Simulation summary

Zn3Se2Te (No. 156), Cl_Se center (site 1 of 2), 1 in 8
functional: PET-OMat-S (machine-learned potential)
substitutional energy: 0.4 eV

Al3GaSb4 (No. 25), Ga_Al^{×} center (site 1 of 2), 32-atom cell, from the pure elements
functional: r2SCAN
formation energy E_f: 0.1 eV